{"compound": "In2Ga2SSe3", "space_group": "P3m1", "method": "PBE+D3(BJ)", "unit-cell edge length a [angstrom]": 3.853, "c-axis length [angstrom]": 16.24}